Calculated properties

amorphous phase of In-Ga-Zn-O with 3:1:2 cation stoichiometry, O atom (bonded to 3 In and 1 Zn; 2.83 Å from the defect) at an O vacancy holding one H (charge +1; as H on metal; the missing O was bonded to 3 In; nearest metals In at 2.0 Å, In at 2.3 Å, In at 2.5 Å, Zn at 3.6 Å and In at 3.7 Å) by r²SCAN (remark: not checked against measurements; a learned potential made the glass; without the cell's charged background, about 0.2 eV higher per unit of positive charge; with the core hole its sign may differ) -> initial-state O 1s binding-energy shift (relative to its element's mean in the defect-free film) 0.22 eV, initial-state O 1s binding-energy shift (relative to the same atom without the defect) 0.30 eV
one H atom captured in an O vacancy in a-InGaZnO_x (In:Ga:Zn = 1:1:2), mean over sites by HSE06 (relaxed in HSE06) + transition-state theory with r2SCAN prefactors (remark: a learned potential made the glass; not checked against measurements) -> log10 of the lowest-barrier hop's rate per second (charge +1, H moves among the metals, at 100 °C) -10.8, log10 of the lowest-barrier hop's rate per second (charge +1, H moves among the metals, at 250 °C) -3.9, log10 of the lowest-barrier hop's rate per second (charge +1, H moves among the metals, at 400 °C) -0.1
substitutional C on the Se site of freestanding single-layer Janus MoSSe (2H phase) by HSE06 (remark: such values missed their lab check) -> transition level above valence band (+1/0) -0.20 eV, transition level below conduction band (+1/0) 2.31 eV, transition level relative to the vacuum level (+1/0) -6.27 eV, transition level above valence band (0/-1) 1.48 eV, transition level below conduction band (0/-1) 0.63 eV, transition level relative to the vacuum level (0/-1) -4.59 eV
a-SiO2 with an OH site density of 4.1 sites/nm², reaction O-H* + Hf(NMe2)4 → O-Hf(NMe2)3* + HNMe2 (Hf(NMe2)4 = tetrakis(dimethylamido)hafnium) at a full inhibitor layer of benzotriazole (bound by benzotriazole + OH* → C6H4N3* + H2O; 2.1 per nm²), 1.45 nm² cell, gas at 10 Pa by transition-state theory on r2SCAN+rVV10 (remark: not checked against measurements; one patch of a glass that a learned potential made; the slab has a lower form; with estimated vibrations) -> log10 of the rate constant of desorption of the gaseous product in s⁻¹ (250 °C) 10.7, log10 of the reaction probability per collision (250 °C) -5.9